Calculations on AuSb in Fm$\bar{3}$m with r2SCAN yield an interband ε$_2$ at 0.5 eV of 31, an interband ε$_2$ at 0.75 eV of 32, an interband ε$_2$ at 1 eV of 26, an interband ε$_2$ at 1.25 eV of 21, an interband ε$_2$ at 1.5 eV of 18 and an interband ε$_2$ at 2 eV of 17.

With r²SCAN+rVV10 shifted to the HSE06 gap, we obtain for RbNaInCl$_3$ in P2$_1$/m a refractive index n for 589 nm light polarised at 30° to the c axis of 1.75, a RI at 589 nm (vibration direction 33° from a) of 1.79 and a RI at 589 nm (along b) of 1.80.

Calculations on HfGeS in I4/mmm with r2SCAN yield an electronic density of states N(E$_F$) with SO coupling of 0.26 per eV per atom.

Calculations on Bi$_2$Sb$_2$Te$_3$Se$_3$ in R3m with HSE06 yield a calculated bandgap energy of 0.54 eV.

Calculations on AgP3O8 in C2/m with HSE06 yield a calculated direct band gap of 4.95 eV and a calculated electronic band gap E$_g$ with SOC included of 4.85 eV.

Calculations on Cs$_2$RbVO$_4$ in P2$_1$/m with HSE06 yield a calculated bandgap energy of 5.45 eV.

With r²SCAN+rVV10, we obtain for FrY$_5$S$_8$ in C2/m a ⟨q$_{Bader}$⟩(Fr) of 0.85 e, a ⟨q$_{Bader}$⟩(Y) of 2.02 e and a ⟨q$_{Bader}$⟩(S) of -1.37 e.

Calculations on Sc$_2$FeRu$_5$Si$_2$ in P4/mbm with r2SCAN yield a scandium 3d occupation number per atom of 1.7, a mean energy of the filled scandium 3d states measured from the Fermi level of -2.13 eV, an iron 3d occupation number per atom of 6.4, a mean energy of the filled iron 3d states measured from the Fermi level of -3.34 eV, a ruthenium 4d occupation number per atom of 7.5 and a mean energy of the filled ruthenium 4d states measured from the Fermi level of -2.40 eV.